Computed values

When Al5Y4La (space group P4/mmm) is calculated with r²SCAN, the electrons per atom (filled shells, Al 3p) is 2.1 and the band centre from the Fermi level (filled shells, Al 3p) is -2.13 eV.

We ran r2SCAN+rVV10 on Sb-121 Moessbauer spectrometry of SbBO3 (space group C2/c) and found that its isomer shift against InSb (Sb) is -4.51 mm/s, its quadrupole coupling (Sb) is 15.66 mm/s, its field gradient Vzz (Sb) is -35.7 ×10²¹ V/m² and its field gradient's asymmetry (Sb) is 0.21.

When Sn2Ti4Hf3 (space group C2/m) is calculated with r²SCAN, the elastic constant (C46) is 11.3 GPa.

We ran r²SCAN on MoV4Ta (space group F-43m) and found that its nearest neighbours (V–V) is 2.49 Å, its nearest neighbours (Ta–V) is 2.92 Å and its nearest neighbours (V–Mo) is 2.92 Å.

When WCsO2F3 (space group Imma) is calculated with r²SCAN, the mean electron effective mass is 3.70 m_e.

We ran r²SCAN on double perovskite OsScBa2O6 and found that its mean Bader basin volume (Ba) is 21.2 Å³, its mean Bader basin volume (Sc) is 8.3 Å³, its mean Bader basin volume (Os) is 10.5 Å³ and its mean Bader basin volume (O) is 12.4 Å³.

When Al9Pt2Sr3 (space group Immm) is calculated with r²SCAN, the mean Bader charge (Sr) is 1.29 e, the mean Bader charge (Pt) is -3.80 e and the mean Bader charge (Al) is 0.41 e.

When InZn2Pd4Ca (space group R-3m) is calculated with r²SCAN, the absorption of a small sphere in water (400 to 700 nm) is 29 μm²/μm³ and the absorption of a small sphere in water (700 to 1350 nm) is 5.0 μm²/μm³.

We ran r²SCAN on LaBaLiS3 (space group Pnma) and found that its nearest neighbours (Li–S) is 2.39 Å, its nearest neighbours (La–S) is 2.94 Å and its nearest neighbours (Ba–S) is 3.15 Å.

We ran r²SCAN on V3Nb2B6 (space group Cmmm) and found that its nearest neighbours (B–B) is 1.72 Å, its nearest neighbours (V–B) is 2.22 Å and its nearest neighbours (Nb–B) is 2.34 Å.

When CuPdF4 (space group Pc) is calculated with r²SCAN, the net magnetic moment is 0.00 μB/atom.

When C7H7BrN2S (space group P-1) is calculated with r2SCAN+rVV10, the mean Bader charge (C) is 0.17 e, the mean Bader charge (H) is 0.24 e, the mean Bader charge (N) is -1.32 e, the mean Bader charge (S) is -0.15 e and the mean Bader charge (Br) is -0.09 e.

We ran r2SCAN+rVV10 on InZnRbI4 (space group P21/m) and found that its quadrupole coupling size (Zn) is 3.27 MHz, its highest NQR line (Zn) is 0.879 MHz, its field gradient Vzz (In) is -1.40 ×10²¹ V/m², its field gradient's asymmetry (In) is 0.17, its quadrupole coupling size (In) is 26.2 MHz and its highest NQR line (In) is 4.36 MHz.

We ran r2SCAN shifted to the HSE06 gap on Hf2(AsO4)2(SO4) (space group Cc) and found that its refractive index at long wavelengths is 1.64, its electronic permittivity is 2.69, its refractive index at 589 nm is 1.66, its birefringence at long wavelengths is 0.010, its birefringence at 589 nm is 0.011 and its Abbe number is 53.

We ran r²SCAN on AuCuHf (space group I4mm) and found that its electrons per atom (filled shells, Hf 5d) is 3.3, its band centre from the Fermi level (filled shells, Hf 5d) is -3.15 eV, its electrons per atom (filled shells, Cu 3d) is 9.7, its band centre from the Fermi level (filled shells, Cu 3d) is -3.70 eV, its electrons per atom (filled shells, Au 5d) is 9.5 and its band centre from the Fermi level (filled shells, Au 5d) is -5.99 eV.

We ran r2SCAN shifted to the HSE06 gap on FeLi3NaH6 (space group R-3m) and found that its refractive index at long wavelengths is 1.77, its electronic permittivity is 3.14, its refractive index at 589 nm is 1.81, its birefringence at long wavelengths is 0.006, its birefringence at 589 nm is 0.007 and its Abbe number is 26.

We ran r2SCAN + spin-orbit coupling on InCuCl4 (space group I-4) and found that its valence spin splitting is 40 meV and its conduction spin splitting is 0.00 meV.

We ran r2SCAN+rVV10 on C5H10N2O5 (space group C2/c) and found that its hole mass (at 4° from c) is 14 m_e and its hole mass (along b) is 15 m_e.

We ran r2SCAN+rVV10 on Pd2LaBaSb2 (space group P-3m1) and found that its nearest neighbours (Pd–Sb) is 2.65 Å, its nearest neighbours (La–Pd) is 3.34 Å and its nearest neighbours (Ba–Sb) is 3.58 Å.

We ran r²SCAN on Rh5VMg4 (space group P4/mmm) and found that its interband ε2 (3 eV) is 14 and its interband ε2 (5 eV) is 6.2.

When Al2Cu4Ca (space group I4/mmm) is calculated with r²SCAN, the mean Bader basin volume (Ca) is 12.4 Å³, the mean Bader basin volume (Cu) is 17.4 Å³ and the mean Bader basin volume (Al) is 11.1 Å³.

When LaCuSi (space group I41md) is calculated with r²SCAN, the states at the Fermi level is 0.67 per eV per atom.

When Sc3YAs4 (space group Cmmm) is calculated with r²SCAN, the elastic constant (C11) is 164 GPa, the elastic constant (C12) is 33.6 GPa, the elastic constant (C13) is 68.2 GPa, the elastic constant (C22) is 199 GPa, the elastic constant (C23) is 33.5 GPa and the elastic constant (C33) is 164 GPa.

When Sr2InBiN (space group P4/mmm) is calculated with r2SCAN+rVV10, the mean Bader charge (Sr) is 1.40 e, the mean Bader charge (In) is 0.45 e, the mean Bader charge (Bi) is -1.59 e and the mean Bader charge (N) is -1.65 e.